With r2SCAN+rVV10 shifted to the HSE06 gap, we obtain for Fr₂Sb₃ (space group Fmmm) a computed onset above band gap of 0.16 eV, an onset of direct absorption at 10 per μm of 1.16 eV, a direct absorption at 589 nm of 2.1 per μm and an efficiency of an ideal solar cell 0.5 μm thick by direct absorption of 17.2 %.
Calculations on BaIn₂As₂O₇ (space group R32) with DFT-r2SCAN yield a mean Bader charge (Ba) of 1.71 e, a mean Bader charge (In) of 1.90 e, a mean Bader charge (As) of 1.73 e and a mean Bader charge (O) of -1.28 e.